P in Cmce, at 1 GPa by r2SCAN+D3(BJ) (remark: doubtful: it relaxed to a cell whose proportions differ from the given one's by over 8%) -> density of states within about 0.2 eV of the Fermi energy 0.019 states/eV per atom
Zr<sub>3</sub>CN in R-3, +1.6% uniaxial strain along [0001], other dimensions held by r2SCAN -> density of states within about 0.2 eV of the Fermi energy 0.684 states/eV per atom, energy relative to the unstrained structure 4.047 meV per atom, uniaxial stress σ (positive in tension) 5.445 GPa
vanadium platinum selenide (VPt<sub>2</sub>Se<sub>6</sub>) in C2/m, -4.5% biaxial strain in the (001) plane by PBE+rVV10L -> density of states within about 0.2 eV of the Fermi energy 0.494 states/eV per atom, spin polarization near E<sub>F</sub> 66.06 %, highest spin moment of any atom 1.334 Bohr magnetons
B2 CoFe, +2% biaxial strain in the (001) plane by PBEsol -> density of states within about 0.2 eV of the Fermi energy 0.717 states/eV per atom, average Fermi velocity 3.810 10⁵ m/s, spin polarization near E<sub>F</sub> -56.01 %, highest spin moment of any atom 2.750 Bohr magnetons, energy relative to the unstrained structure 7.826 meV per atom, average in-plane stress (σ<sub>xx</sub> + σ<sub>yy</sub>)/2 (tensile > 0) 5.892 GPa [measured: unstrained Fe0.5Co0.5 (B2, Pm-3m): ordered moment 3 μB (for Fe, ordered alloy, approximate value, polarised neutron diffraction)]
Pt2Si3C3Sn2 in P3m1, +2.4% biaxial strain in the (11-20) plane, other dimensions held by optB88-vdW -> density of states within about 0.2 eV of the Fermi energy 0.313 states/eV per atom
CuAl3 in P4/mmm by r2SCAN -> density of states within about 0.2 eV of the Fermi energy 0.282 states/eV per atom, G<sub>VRH</sub> 61.05 GPa, VRH-averaged elastic modulus E 153.7 GPa, relative energy E<sub>rel</sub> (reference: C2/m structure) -47.44 meV per atom, Voigt-Reuss-Hill Poisson ratio ν<sub>VRH</sub> 0.259, polycrystalline P-wave velocity 6.753 km/s
AuAg intermetallic in R-3m by r2SCAN -> density of states within about 0.2 eV of the Fermi energy 0.276 states/eV per atom, average Fermi velocity 13.78 10⁵ m/s
HfVSe<sub>2</sub>Te<sub>2</sub>, two-dimensional (2D) nanosheet by rVV10 -> density of states within about 0.2 eV of the Fermi energy 0.470 states/eV per atom, spin polarization near E<sub>F</sub> 61.75 %, highest spin moment of any atom 1.374 Bohr magnetons
TiWAl<sub>4</sub> intermetallic in Amm2, +1% uniaxial strain along [001] by RPBE -> density of states within about 0.2 eV of the Fermi energy 0.609 states/eV per atom
TiTaSe4 in P-3m1 by r2SCAN+rVV10 -> density of states within about 0.2 eV of the Fermi energy 0.413 states/eV per atom
NiFe intermetallic in R-3m by PW91 -> density of states within about 0.2 eV of the Fermi energy 0.905 states/eV per atom, average Fermi velocity 3.520 10⁵ m/s, spin polarization near E<sub>F</sub> -45.14 %, highest spin moment of any atom 2.402 Bohr magnetons [measured: Fe0.5Ni0.5 (alloy, Fm-3m): ordered moment 2.54 μB (single crystal, for Fe, 300 K, disordered, neutron scattering)]
α-WB in I4<sub>1</sub>/amd, -3% biaxial strain in the (001) plane, other dimensions held by PBE -> density of states within about 0.2 eV of the Fermi energy 0.279 states/eV per atom
NiZnSn<sub>2</sub> intermetallic in P-3m1, -1.5% biaxial strain in the (11-20) plane by PBEsol -> density of states within about 0.2 eV of the Fermi energy 0.374 states/eV per atom, average Fermi velocity 9.101 10⁵ m/s, energy relative to the unstrained structure 3.878 meV per atom, average in-plane stress (σ<sub>xx</sub> + σ<sub>yy</sub>)/2 (tensile > 0) -2.217 GPa
MnS2 in R-3m by LDA (VWN) -> density of states within about 0.2 eV of the Fermi energy 0.543 states/eV per atom, average Fermi velocity 2.421 10⁵ m/s, spin polarization near E<sub>F</sub> -9.57 %, highest spin moment of any atom 2.606 Bohr magnetons [measured: MnS2 (Pa-3): ordered moment 5 μB (for Mn, 4.2 K)]
Fe5Co3Pt2 in P4/mmm by WC -> density of states within about 0.2 eV of the Fermi energy 0.710 states/eV per atom, spin polarization near E<sub>F</sub> -49.98 %, highest spin moment of any atom 2.798 Bohr magnetons
Y<sub>2</sub>NP in R-3m, +1.6% uniaxial strain along [1-100] by PBEsol -> density of states within about 0.2 eV of the Fermi energy 0.131 states/eV per atom, energy relative to the unstrained structure 2.039 meV per atom, uniaxial stress σ (positive in tension) 2.317 GPa
VWC2 in Pmm2 by optB88-vdW -> density of states within about 0.2 eV of the Fermi energy 0.761 states/eV per atom, average Fermi velocity 2.927 10⁵ m/s
AuCu<sub>3</sub>Sn<sub>4</sub> intermetallic in P2/m, +3% uniaxial strain along [100] by PBEsol (remark: doubtful: the k-mesh, or the interpolation on it, may be too coarse) -> density of states within about 0.2 eV of the Fermi energy 0.335 states/eV per atom
NaCl-type ZrAs, +1% biaxial strain in the (001) plane by r2SCAN -> density of states within about 0.2 eV of the Fermi energy 0.508 states/eV per atom, average Fermi velocity 7.323 10⁵ m/s
InGaNAs in R3m by r2SCAN -> density of states within about 0.2 eV of the Fermi energy 0.212 states/eV per atom
TaTiSiGe in Pmm2 by PBEsol -> density of states within about 0.2 eV of the Fermi energy 0.559 states/eV per atom, average Fermi velocity 4.948 10⁵ m/s
TaWS<sub>2</sub>Se<sub>2</sub>, two-dimensional (2D) nanosheet by PBE+SOC -> density of states within about 0.2 eV of the Fermi energy 0.463 states/eV per atom
SbBN<sub>2</sub> in Amm2, on the lattice of AlBN2 by rev-vdW-DF2 -> density of states within about 0.2 eV of the Fermi energy 0.516 states/eV per atom, average Fermi velocity 4.754 10⁵ m/s
WMoCuAl<sub>5</sub> intermetallic in P4/mmm, +1.6% biaxial strain in the (001) plane, other dimensions held by PBE (remark: doubtful) -> density of states within about 0.2 eV of the Fermi energy 0.137 states/eV per atom, average in-plane stress (σ<sub>xx</sub> + σ<sub>yy</sub>)/2 (tensile > 0) 5.748 GPa
platinum nickel silicide (PtNiSi<sub>2</sub>) in Pmc2<sub>1</sub> by optB86b-vdW -> density of states within about 0.2 eV of the Fermi energy 0.242 states/eV per atom
tungsten aluminum nitride (WAlN<sub>2</sub>) in P3m1, +3% biaxial strain in the (0001) plane by PBEsol -> density of states within about 0.2 eV of the Fermi energy 0.731 states/eV per atom, average Fermi velocity 2.289 10⁵ m/s
Sr2TiRuO6 in P4/mmm, +1.5% uniaxial strain along [100] by PBE -> density of states within about 0.2 eV of the Fermi energy 0.378 states/eV per atom, energy relative to the unstrained structure 1.778 meV per atom, uniaxial stress σ (positive in tension) 3.373 GPa
titanium vanadium boride (Ti<sub>3</sub>VB<sub>4</sub>) in Pm, +3% biaxial strain in the (001) plane, other dimensions held by vdW-DF2 -> density of states within about 0.2 eV of the Fermi energy 0.583 states/eV per atom, energy relative to the unstrained structure 29.02 meV per atom, average in-plane stress (σ<sub>xx</sub> + σ<sub>yy</sub>)/2 (tensile > 0) 13.03 GPa
Li<sub>2</sub>Fe<sub>2</sub>PAs in P4mm, -1.5% uniaxial strain along [001] by PBE -> density of states within about 0.2 eV of the Fermi energy 0.561 states/eV per atom
MnBi<sub>2</sub>P<sub>2</sub>I<sub>2</sub> in R-3m, -1.5% biaxial strain in the (0001) plane by rev-vdW-DF2 (remark: doubtful) -> density of states within about 0.2 eV of the Fermi energy 0.182 states/eV per atom, spin polarization near E<sub>F</sub> -8.43 %
ordered TiGa<sub>0.5</sub>Al<sub>0.5</sub> in P4/mmm, +1.5% biaxial strain in the (001) plane by PBEsol -> density of states within about 0.2 eV of the Fermi energy 0.816 states/eV per atom, energy relative to the unstrained structure 3.948 meV per atom, average in-plane stress (σ<sub>xx</sub> + σ<sub>yy</sub>)/2 (tensile > 0) 2.619 GPa
TaPtSi2 in P4/mmm by PBE+SOC -> density of states within about 0.2 eV of the Fermi energy 0.508 states/eV per atom, average Fermi velocity 5.070 10⁵ m/s